YAlN2 in I-42d, no. 122
functional: DFT (r2SCAN)
ΔHf: -1.5 eV/atom

BaTh2S4 in Cmcm
functional: DFT (r2SCAN)
ΔHf: -2.2 eV/atom

CsZr12Bi8N8 in R-3m, no. 166
functional: DFT (r2SCAN)
ΔHf: -1.2 eV/atom

Mg10Ni3O16 in Pmmn
functional: hybrid DFT (HSE06)
ΔHf: -2.2 eV/atom

PrNdF6 in P321, no. 150
functional: DFT (r2SCAN)
ΔHf: -4.4 eV/atom

Rb2LiCuGa2Al2S8 in C2/c, no. 15
functional: r2SCANh
ΔHf: -1.3 eV/atom

InGa3N4 in Pmn21
functional: DFT (r2SCAN)
ΔHf: -0.5 eV/atom

Sc3Hf2N5 in I4/mmm
functional: DFT (r2SCAN)
ΔHf: -2.1 eV/atom

HfSn3S8 in P6_3mc, no. 186
functional: HSE06+D3
ΔHf: -0.8 eV/atom

Hf5ZrS8 in Pm
functional: DFT (r2SCAN)
ΔHf: -1.7 eV/atom

ordered Ga0.5Al0.5N in Pmc2_1, no. 26
functional: r2SCAN+rVV10
ΔHf: -1.2 eV/atom

MnZn5In11AlSn6Sb24 in P1
functional: r2SCAN+rVV10
ΔHf: -0.1 eV/atom